DFT results

interstitial O at the Σ9 (221)[1-10] STGB in RuAl (CsCl type), best interstitial site found, one segregated atom per 0.80 nm² of boundary plane by r2SCAN (remark: not checked against measurements) => E_segr vs interstitial solute in bulk RuAl (<0 = bound) -1.29 eV
interstitial N atom at the coincidence interface formed by the RuAl(110) and Ti(0001) surfaces, interstitial solute at its most stable position, 1.26 nm² of interface per solute, lattices rotated 5.3° and matched at 10:18 surface cells, imposed titanium strains -2.2% and -4.2% by r2SCAN (remark: not checked against measurements; an idealized interface, with no sites tried inside the Ti) => E_segr vs interstitial solute in bulk RuAl (<0 = bound) -2.44 eV